Calculated properties

At the PBEsol ΔSCF on r2SCAN geometries level, a vacant nitrogen site paired with silicon-site titanium (VN–TiSi) in β-silicon nitride (charge +1, on the N site with 3 Si at 1.73 Å, atom: Ti with 4 N at 1.86 to 2.76 Å, part of the defect) (remark: such values missed their lab check, which had only other elements; less sure, as charge may have moved towards the hole) shows a Ti 2p BE shift referenced to the titanium-on-silicon defect with charge 0 of 0.74 eV. At the r2SCAN ΔSCF level, oxygen-site fluorine (FO) in anatase (titanium dioxide) (charge +1, atom: Ti with 5 O at 1.87 to 1.94 Å and 1 F at 2.20 Å, 2.2 Å from the defect) (remark: such values missed their lab check, which had only other elements) shows a Ti 2p binding energy shift with respect to the pristine bulk of 0.18 eV, a Ti 2p initial-state CLS vs. defect-free bulk of 0.16 eV and a screening contribution to the Ti 2p binding-energy shift with respect to the pristine crystal of 0.02 eV.